With LDA on rescaled PBEsol geometries, we obtain for the [-12-10]-oriented step edge on the (10-10) face of cobalt (P63/mmc) (no reconstruction, monolayer-high) (remark: the same calculation in r2SCAN+rVV10 missed its lab check) an isolated-step energy per unit length (extrapolated from terrace widths of 7.9 to 15.8 Å) of 137.0 meV/Å.
Calculations on the [1-10]-oriented step edge on the (110) face of copper (Fm-3m) (no reconstruction, monolayer-high) with r2SCAN+rVV10 on rescaled PBEsol geometries (remark: this method missed its lab check; not converged with the slab's thickness or the k-mesh) yield an isolated-step energy per unit length (extrapolated from terrace widths of 5.4 to 16.1 Å) of 6.9 meV/Å.
Calculations on the close-packed A-type ledge, whose riser is a square microfacet, on the (111) face (titanium termination) of titanium mononitride (Fm-3m) (no reconstruction, monolayer-high) with LDA on rescaled PBEsol geometries (remark: the same calculation in r2SCAN+rVV10 missed its lab check; the unreconstructed terrace may be unstable against steps) yield an isolated-step energy per unit length (extrapolated from terrace widths of 4.3 to 12.0 Å) of -218.8 meV/Å.